1. an O vacancy near the interface of Al2O3 on Ge(001), 0.4 Å into the amorphous Al2O3 from interface 1, the upper (001) face of Ge against Al2O3, total charge 0, reaction: among the atoms of the O vacancy + H2, a step that breaks Ge-H, Ge-H and Al-O and forms Ge-H, Ge-H, Ge-O, O-Al, Al-O and Al-H: HSE06 + transition-state theory with a kT/h prefactor (remark: one path at one site in one model; a more direct path may be much lower; not checked against measurements) log10(k_forward [s⁻¹]), ZPE included, at 125 °C -3.0, log10(k_forward [s⁻¹]), ZPE included, at 400 °C 3.7, log10(k_rev/s⁻¹) with zero-point energy correction at 125 °C 4.0, log10(k_rev/s⁻¹) with zero-point energy correction at 400 °C 7.9
2. a-SiCN:H with 21 at.% H (modeled as Si46N32C26H28), reaction Si-H + HF → Si-F + H2 of one molecule with one Si-H bond, one site selected for low final-state energy, d(Si–H) = 1.48 Å, attacked Si with 1 H and 3 N neighbors, leaving H with 1 Si: transition-state theory on r2SCAN+rVV10 (remark: not checked against measurements; the glass is a bond-switching model; no tunnelling or back reaction) pre-exponential factor including the ZPE term at 25 °C (log10 of the value in s⁻¹) 14.0, pre-exponential factor including the ZPE term at 400 °C (log10 of the value in s⁻¹) 13.3, pre-exponential factor including the ZPE term at 900 °C (log10 of the value in s⁻¹) 13.1
3. gas-phase oxidative addition of NH3 to Ru(CH2CHCHCH2)(CO)2 to form RuH(CH2CHCHCH2)(NH2)(CO)2: transition-state theory with Eckart tunneling on ωB97M-V//ωB97X-D3(BJ) (remark: this method missed its lab check on rates; part of the path wasn't followed, so the barrier may be higher; may be far slower at low pressure) log10 of the fraction of collisions leading to reaction at 100 °C (high-pressure limit) -17.4, log10 of the fraction of collisions leading to reaction at 200 °C (high-pressure limit) -14.7, log10 of the fraction of collisions leading to reaction at 300 °C (high-pressure limit) -12.9, log10 of the fraction of collisions leading to reaction at 400 °C (high-pressure limit) -11.7
4. m-Hf0.5Zr0.5O2 (P21/c), epitaxially strained to the (101) plane of the polar phase at +3% biaxial strain, in its own lowest-energy orientation, single Hf16Zr16O64 SQS: DFT-r2SCAN (remark: not checked against measurements) average clamped static dielectric constant 19.0, static permittivity normal to the film (at fixed strain, with its long axis at about 45° to the film's normal, its twofold axis in the film's plane and the normal within its obtuse angle) 20.5, average high-frequency dielectric constant ε_∞ 4.82, minimum principal value of the static relative permittivity tensor at fixed strain 15.8, intermediate principal low-frequency dielectric constant at constant strain, ionic plus electronic 19.7, maximum principal static dielectric constant, strain-clamped 21.6
5. amorphous In-Ga oxide (In:Ga = 1:1), O atom (bonded to 3 In and 1 Ga; to 2 In and 1 Ga without the defect; 3.04 Å from the defect) at an O vacancy holding one H (charge +1; as H on metal; the missing O was bonded to 4 In; nearest metals In at 2.2 Å, In at 2.3 Å, In at 2.4 Å, In at 2.5 Å and In at 3.7 Å): LAK on r2SCAN geometries (remark: such values missed their lab check; a learned potential made the glass) ¹⁷O quadrupole coupling C_Q (eQV_zz/h) -2.89 MHz
6. orthorhombic Ni2Si (dinickel silicide) [No. 62], O atoms dispersed at random in the lattice interstices, c = 6.2/100 per lattice site: DFT-PBEsol minimum O–O nearest-neighbor distance 3.18 Å, minimum interatomic distance r_min for O-Si pairs 1.74 Å, minimum interatomic distance r_min for O-Ni pairs 1.97 Å, minimum Si–Si nearest-neighbor distance 2.83 Å, minimum interatomic distance r_min for Si-Ni pairs 2.15 Å, minimum Ni–Ni nearest-neighbor distance 2.39 Å
7. Mo(110)-(2×1)-O (θ = 1/2, 3-fold hollow sites), surface Mo atom (bonded to O and 10 Mo, and to C of the adsorbate; 1.0 Å below the adsorbate-free surface's top heavy atom; one of 2 alike) beside reacted W(CO)6 (split into C5O5W (on Mo and O) and CO (on Mo)), adsorption density 0.89 nm⁻²: RPBE ΔSCF on r2SCAN+rVV10 geometries (remark: its lab check passed, but had no case like this; other products may be lower) Mo 3d5/2 binding energy (referenced to the Fermi level, calibrated to one measured line) 228.02 eV, binding energy offset of the molybdenum 3d5/2 photoemission peak from the substrate's own peak 0.12 eV
8. Aurivillius-phase SrBi2Ta2O9 [Cmc21], Sn on Bi's site: DD-RSH-CAM (remark: this method missed its lab check) q_max (stable charge states) 1 e, lowest thermodynamically stable charge state -1 e
9. SF4 precursor or reactant on a fluorinated monoclinic HfO2(-111) surface with 18.3 fluorine atoms per nm², coverage 0.76 per nm², reacted: split into SF3 (unbound) and F (on Hf), 1 S-F bond opened: RPBE-D3//r2SCAN+rVV10 (remark: not checked against measurements; the surface is metastable, as it has a lower form; other products may be lower) ΔE_ads, reactive, from the gas phase (exothermic < 0) -0.38 eV
10. NiSi [Pnma], free-standing 1.11 nm thick (001) film, 16 atomic layers, both faces Si-terminated and cut 0.59 Å above the next Ni layer: PBEsol on rescaled r2SCAN geometries Fermi-level DOS per atom 0.380 states/(eV atom)
11. AlN (aluminium nitride), Y atom occupying an Al lattice site, charge 0, atom: Al with 4 N at 1.89 to 1.95 Å, 4.9 Å from the defect: r2SCAN ΔSCF (remark: such values missed their lab check, which had only other elements) Al 2p core-level shift relative to the perfect crystal 0.24 eV, initial-state contribution to the Al 2p core-level shift relative to the perfect crystal 0.27 eV, final-state relaxation contribution to the Al 2p BE shift from the perfect-lattice value -0.03 eV
12. Si–N bond cleavage by aqueous HF2⁻ in the silicon nitride cluster model Si(NH2)2F-NHSiH3, 1 further explicit water, etchant at 1 mol/L, an alternative to the lowest path found, associative path: r2SCAN-D4/SMD//B3LYP-D4 (remark: this method missed its lab check; with so few waters the separated reactants lie too high, so the etchant seems too reactive; ωB97M-V's Si-N barriers are far below those from measured etch rates) Gibbs free energy of activation ΔG‡ at 25 °C for the greatest climb from the reactants or any previously reached minimum 46.1 kJ mol⁻¹
13. Ge(110) surface with each topmost Ge atom bonded to one H atom, etch step (*Ge)(*GeH)2GeF + HF(g) → (*Ge)(*GeH)GeF2 + *GeH2 (HF breaking the Ge-Ge chain bond), periodic slab with a lateral area of 1.36 nm²: rev-vdW-DF2//r2SCAN+rVV10 (remark: r2SCAN+rVV10 missed its lab check on barriers) forward barrier from the adsorbed state 1.93 eV, relative TS energy (separated reactants = 0) 1.51 eV, ΔE‡_rev 1.03 eV
14. amorphous InGaZnO4 (cooled at 3 K/ps), Ga atom (bonded to 5 O; 3.67 Å from the defect) at an O vacancy holding one H (charge +1; as H on metal; the missing O was bonded to 2 Ga and 2 Zn; nearest metals Zn at 1.6 Å, Zn at 2.2 Å, Ga at 2.3 Å, Ga at 2.6 Å and Ga at 3.5 Å): HSE06 on r2SCAN geometries (remark: such values missed their lab check; a learned potential made the glass) gallium-71 quadrupolar coupling C_Q 19.6 MHz
15. amorphous In-Ga-Zn oxide (In:Ga:Zn = 1:1:2), In atom (neighbours O at 2.08, 2.11, 2.14, 2.15 and 2.23 Å; nearest metal Zn at 3.06 Å; 4.76 Å from the defect) at an O vacancy (charge +1; the missing O was bonded to 2 In, 1 Ga and 1 Zn; nearest metals Ga at 1.9 Å, In at 2.1 Å, Zn at 2.5 Å, In at 2.7 Å and Ga at 3.0 Å): DFT-r2SCAN (remark: not checked against measurements; a learned potential made the glass; this method's Ga and In couplings were 30 to 70% too small in two measured radicals; the isotropic part lacks core polarization; this form is never the stable one in HSE06) ¹¹⁵In Fermi contact hyperfine coupling 150 MHz, smallest-magnitude principal value of the ¹¹⁵In hyperfine tensor 145 MHz, principal hyperfine parameter A_ii of ¹¹⁵In (second largest in magnitude) 146 MHz, largest-magnitude eigenvalue of the In-115 hyperfine matrix 159 MHz
16. Ir(111)-(2×2)-O (θ = 1/4, fcc sites), surface O atom (bonded to 3 Ir, and to Si of the adsorbate; 0.2 Å above the adsorbate-free surface's top heavy atom) beside reacted SiMe3Cl (split into C3H9Si (on O) and Cl (on Ir)), adsorption density 0.98 nm⁻²: r2SCAN+rVV10 (remark: other products may be lower) d_min(O–Ir) 2.15 Å, maximum O–Ir bond length 2.20 Å, surface–adsorbate O–Si bond length 1.72 Å
17. interstitial oxygen near the interface between amorphous Al2O3 and the underlying amorphous InGa3Zn2O8, 1.2 Å into the amorphous Al2O3 from interface 2, bonded to 1 Ga + 1 O + 1 Zn at charge +2, bonded to 2 Al + 1 Zn at charge -2, Fermi level at the VBM of amorphous InGa3Zn2O8, against O2 molecules: HISS (remark: one site in one model; includes a wider rearrangement of the stack; not converged with the cell's size; not checked against measurements) formation energy, charge state -2 5.83 eV
18. MAX-phase niobium gallium carbide, r2SCAN-relaxed structure: DFT-HSE06 (ρ₀λ)_a, constant mean free path 10.9 ×10⁻¹⁶ Ω m², c-axis ρ₀λ figure of merit in the constant-mean-free-path approximation 27.3 ×10⁻¹⁶ Ω m², product of bulk resistivity and electron mean free path ρ_0λ (constant λ, conductivity averaged over directions) 13.6 ×10⁻¹⁶ Ω m²
19. rutile titania, Ga atom occupying a Ti lattice site, charge +1, spin 1, about Cs symmetry, nucleus: O with 3 Ti at 1.92 to 2.02 Å, 2.75 Å from the atom with the most spin, mean of 4 alike: DD-PBE0 on HSE06 geometries isotropic ¹⁷O HFCC -1.58 MHz, uniaxial hyperfine constant b of the oxygen-17 nucleus (A∥ = a + 2b) -2.40 MHz, nuclear quadrupole coupling constant of ¹⁷O 1.46 MHz, net spin within the atom's Voronoi cell 0.026 electrons
20. single copper adatom on Co(0001) whose surface layer is a quarter Ge: RPBE (remark: the added element's arrangement is assumed) minimum adatom–Co distance at the TS of the lowest-barrier hop 2.33 Å, perpendicular height at the transition state for the most favourable hop, referenced to the clean surface's highest atom 1.72 Å, Bader charge in the transition state (TS) of the easiest hop 0.04 e, magnitude of the Hirshfeld atomic spin population N↑ − N↓ of the adatom at the easiest hop's saddle point 0.01 Bohr magnetons
21. Cl-terminated Si0.5Ge0.5(100)-(2×1) with one Cl per dimer atom, etch step (*Ge)(*Si)GeCl2 + HCl(g) → (*Si)GeCl3 + *GeH (HCl breaking the Ge-Ge back bond; once the site has reacted with 1 Cl2), at the Ge that starts bonded to Cl at 2.18, Cl at 2.27, Si at 2.44 and Ge at 2.52 Å, whose 2.52 Å bond breaks, 1.22 nm² cell: r2SCAN+rVV10 (remark: includes the strain of a crowded layer; its k-points omit Γ, so the gap may be too wide; one random arrangement of the alloy) position of the slab's highest filled level prior to reaction, with the vacuum level set to zero -6.28 eV, energy of the lowest unoccupied state of the initial slab, referenced to vacuum -4.86 eV
22. gaseous Se(OiPr)2: PBE0-D3(BJ) dipole moment of the molecule, μ 0.61 D, HOMO eigenvalue -6.26 eV, calculated ΔE_HOMO-LUMO 5.70 eV, vibrational zero-point energy 516.7 kJ mol⁻¹, standard-state entropy at 298 K 451 J/(mol K), ω of the strongest IR band (harmonic) 1140 1/cm
23. hexagonal Ca-Ag-Bi compound CaAgBi [No. 194], r2SCAN-relaxed structure: r2SCAN + Boltzmann transport with a constant relaxation time (remark: this method missed its lab check on Hall coefficients for a constant mean free path; without dispersion, so weakly bound layers or chains may lie too far apart; its Fermi surface is small, so slight doping could change this greatly; the mean Hall coefficient's sign depends on the scattering that is assumed; so anisotropic that a polycrystal's value can lie far from the mean) ordinary Hall coefficient for B ∥ a and ω_cτ ≪ 1 at 295 K (R_H < 0 for electrons) 421 ×10⁻¹⁰ m³/C, R_H (ordinary, B → 0, B ∥ c, T = 295 K, negative if electron-like) 341 ×10⁻¹⁰ m³/C, ordinary ⟨R_H⟩ (295 K, B → 0, orientation average) 394 ×10⁻¹⁰ m³/C
24. bare amorphous Al2O3, Cl atom (in Cl3Ti; bonded to Ti; Cl-Ti 2.17 Å) of reacted TiCl4 (split into Cl3Ti (on Al and O) and Cl (on Al)), coverage 0.90 per nm²: PBEsol ΔSCF on r2SCAN+rVV10 geometries (remark: its lab check passed, but had no case like this; one small patch, and a learned potential made the glass; other products may be lower) Cl 2p3/2 BE (vs. E_vac of the adsorbate-free surface, one-point calibration to experiment) 205.25 eV
25. the reaction SiI* → I* + Si* on Mo/Si-terminated tetragonal MoSi2(110): r2SCAN+rVV10//rev-vdW-DF2 (remark: the same calculation in rev-vdW-DF2 missed its lab check; no saddle, as the path falls straight to the products; the top lies below the separated reactants or products) E_a along the proposed path (from the adsorbed reactant) -0.01 eV
26. amorphous In-Ga-Zn oxide (In:Ga:Zn = 1:4:1), O atom (bonded to 3 Ga; 3.18 Å from the defect) at an O vacancy holding two H (charge +2; as one H on metal and a hydroxyl; the missing O was bonded to 1 In and 2 Ga; nearest metals Ga at 1.6 Å, Ga at 2.0 Å, In at 2.6 Å, Ga at 3.2 Å and Ga at 3.3 Å): DFT-r2SCAN (remark: not checked against measurements; a learned potential made the glass; without the cell's charged background, about 0.2 eV higher per unit of positive charge; with the core hole its sign may differ) initial-state O 1s binding energy relative to the average for oxygen in the defect-free film -0.14 eV, initial-state contribution to the O 1s binding energy shift, referenced to the same atom with no defect present 0.21 eV
27. gaseous Fe(CO)4(NCMe), NCMe: acetonitrile: PBE0-D3(BJ) minimum Fe-C distance from the central atom to a ligand 1.761 Å, longest Fe–C distance from central atom to ligand 1.790 Å, Fe-N bond length (central atom to ligand) 1.922 Å, IAO partial charge of the central Fe atom 0.56 e, QTAIM atomic charge q(Fe) at the central atom 0.80 e
28. an isolated pair of neutral Be and K atoms, lowest electronic state found, relative to the separate atoms: scalar-relativistic MP2 (remark: not checked against measurements) pair potential V(r) at r = 2.2 Å 1.503 eV, pair potential V(r) at r = 2.4 Å 0.970 eV, pair potential V(r) at r = 2.6 Å 0.567 eV, pair potential V(r) at r = 2.8 Å 0.276 eV, pair potential V(r) at r = 3 Å 0.123 eV
29. bixbyite In2O3 [Ia-3], Ru on In's site, charge +2, spin 3/2, on the In site with 6 O at a mean 2.18 Å, about S6 symmetry, nucleus: In with 6 O at 2.10 to 2.33 Å, 3.36 Å from the atom with the most spin, mean of 6 alike: r2SCAN on HSE06 geometries net spin within the atom's Voronoi cell 0.010 electrons
30. gas-phase dissociative ionization e⁻ + Hf(NMe2)3(OMe) → Hf(NMe2)3 + OCH3⁺ (rearranged) + 2 e⁻: r2SCAN-D4//ωB97X-D3(BJ) (remark: not checked against measurements) thermochemical threshold E_th(0 K) 12.48 eV
31. Ge–Cl bond cleavage in Ge(OH)3-Cl by F⁻ in aqueous solution, extra explicit waters: 3, etchant: 1 M, mechanism: associative: B3LYP-D4/C-PCM (remark: this method missed its lab check) rise in G at 25 °C evaluated between the same two points as the ωB97M-V barrier 24.3 kJ mol⁻¹
32. amorphous ternary oxide containing gallium and zinc in a mole ratio of 1 to 1, Zn atom (neighbours O at 1.93, 1.94, 1.96 and 2.33 Å; nearest metal Zn at 2.89 Å; 2.58 Å from the defect) at interstitial H (charge +1; as a hydroxyl; nearest metals Ga at 2.4 Å, Ga at 2.6 Å, Zn at 2.6 Å, Zn at 2.6 Å and Zn at 2.6 Å): LAK ΔSCF on r2SCAN geometries (remark: not checked against measurements; a learned potential made the glass; includes a lasting rearrangement of the glass; without the cell's charged background, about 0.2 eV higher per unit of positive charge) E_B(Zn 2p) − ⟨E_B(Zn 2p, defect-free film)⟩ 0.77 eV